DFT results

Ge$_{7}$Si$_{9}$ (Pm) by DFT-r2SCAN => C$_{46}$ 0.1 GPa